We ran r²SCAN on an O atom (bonded to 3 In and 1 Zn; 3.42 Å from the defect) at an O vacancy holding one H (charge -1; as H on metal; the missing O was bonded to 1 In, 1 Ga and 1 Zn; nearest metals Ga at 1.7 Å, Zn at 1.9 Å, Zn at 2.9 Å, In at 3.2 Å and In at 3.6 Å) in amorphous InGaZnO4 with a low mass density of 5.24 g cm⁻³ (remark: such values missed their lab check; a learned potential made the glass; it may ionize in a larger cell; metals trap two of the electrons, and in HSE06 such forms are almost never as stable as charge +1) and found that its ¹⁷O QCC (C_Q) is 3.69 MHz and its asymmetry parameter of the nuclear quadrupole interaction is 0.48.